## CuAl2(010) slab (P21/m), 9.7 Å thick film
PBEsol results
work function: 4.3 eV

## ordered Ga0.2Al0.8N (I-4)
PBEsol results
lowest optical phonon at the zone centre (negative if imaginary): 245.7 cm⁻¹

## zinc-blende gallium antimonide, Rh_Ga, 1 out of 16
OFR2 results
remark: doubtful: the moment doesn't fit the electron count, so bands are partly filled on this k-mesh
calculated gap between filled and empty levels: 0.000 eV

## CuAg6Au5(001) slab (Immm), 6.0 Å thick film
rev-vdW-DF2 results
remark: doubtful: it includes the strain energy of another functional's geometry
surface energy: 1.2 J/m²

## Zr3S4Se2 (P-3m1), vanadium substituting for zirconium (next to 6 S), 8.33% V substitution
rVV10 results
net spin moment of the cell: 1.087 μB
largest spin moment on one atom: 1.141 μB

## ordered SnS0.5Te0.5(010) slab (Pmc21), 13.8 Å thick film
HISS results
remark: doubtful: the cells may differ in a second way, such as a distortion that only some of them made, so their differences needn't come from the stated change
calculated smallest direct gap: 0.972 eV

## Cu6Pt (R-3m)
PBEsol results
remark: without LO-TO splitting
top optical phonon: 240 cm⁻¹

## RhRu3 (Imm2)
HSE06 results
calculated band gap: 0.0 eV